{"formula": "InGaB6Sb8", "sg": "#38", "xc": "PBE+D3(BJ)", "remark": "doubtful: it includes the strain energy of another functional's geometry", "InB3Sb4–GaB3Sb4 mixing energy (Pmm2 endmembers as reference) [meV/atom]": 8.319}